formula  system  functional  remark  isotropic hyperfine parameter a for ⁴⁷Ti [MHz]
magnesium monoxide  H interstitial neighboring a Ti substitutional on Mg (Hᵢ–Ti_{Mg}), charge 0, spin 1/2, about Cs symmetry, nucleus: Ti with 1 H at 1.62 Å and 6 O at 2.15 to 2.18 Å, part of the defect and with the most spin  PBEsol on HSE06 geometries  transition-metal guests' couplings missed their lab check; much of the isotropic part may be the PAW potential's error; the orbital term is left out, and may be large  35.7